With DFT (PBE), we obtain for Bi1 O6 Sc1 Sr2 [Imm2] an enthalpy of formation of -2.38 eV per atom.
Calculations on ordered Mg0.5Hg0.5Te [P3m1] with DFT (PBE) (remark: doubtful: the gap is so narrow that the bands may be inverted) yield a direction-averaged hole mass mh (harmonic mean) of 0.105 m₀.
Calculations on Mo1 S7 Se1 Ta3 [P3m1] with SevenNet-0 (machine-learned potential) (remark: doubtful: it includes the strain energy of another functional's geometry) yield an enthalpy of formation of -0.99 eV per atom.
Calculations on C4 Pb1 Si3 [Cm] (with the lattice vectors of SnSi3C4) with r2SCAN meta-GGA yield a direction-averaged hole mass mh (harmonic mean) of 0.669 m₀.
Calculations on Al1 As3 B2 [P3m1] with r2SCAN meta-GGA yield a cell volume per atom of 16.6 A^3/atom.
With PBE+D3(BJ), we obtain for elemental antimony [Fm-3m] a DOS within ~0.2 eV of EF of 0.686 states/eV per atom and an avg. Fermi velocity vF of 14.12 10⁵ m/s.
Calculations on As1 Au2 O8 P1 [C2] (+1% (001) biaxial strain) with DFT (PBE) yield a cell volume per atom of 16.1 A^3/atom.
Calculations on Al3 As1 P1 Sb1 [P3m1] with PET-OMAD-S+D3(BJ) (machine-learned potential) yield a cell volume per atom of 23.2 A^3/atom.